Computed values

r2SCAN+U+rVV10 run on CoLa2O6Sn (space group P2_1/c) finished: largest atomic moment = 2.62 μB, lead of parallel spins over the best other order = -5.2 meV per magnetic atom
r2SCAN run on (102)-oriented B2Co4FeSi surface (space group I4/mcm) finished: surface energy = 2.06 J/m²
r2SCAN+rVV10 run on La2Te3 (space group Pnma), no spin finished: formation energy = -1.88 eV per atom; vs observed: La2Te3 (I-43d): formation enthalpy = -1.5 eV/atom (298 K)
r2SCAN+rVV10 run on SbAsS3 (space group Pnma) finished: volume = 23.7 Å³ per atom